Si: the Si(001) surface with 1 Cl, 2 F and 1 H added, structure c1ff77 / PBEsol / ΔE vs. initial structure: -1.79 eV